{"formula": "O vacancy in the near-interface region of SiO₂ on strained Si₀.₇₅Ge₀.₂₅(001) (matched to Si)", "case": "distance to interface 1 = 0.4 Å, in a-SiO₂, Si coordination number 2", "xc": "HSE", "remark": "one site in one model; one charge is only metastable; this method missed its lab check", "transition level above valence band of Si0.75Ge0.25 (+2/+1) [eV]": -0.03, "transition level below conduction band of Si0.75Ge0.25 (+2/+1) [eV]": 0.94, "transition level above valence band of amorphous SiO2 (+2/+1) [eV]": 3.74, "transition level below conduction band of amorphous SiO2 (+2/+1) [eV]": 3.73, "transition level above valence band of Si0.75Ge0.25 (+2/0) [eV]": -1.40, "transition level below conduction band of Si0.75Ge0.25 (+2/0) [eV]": 2.31}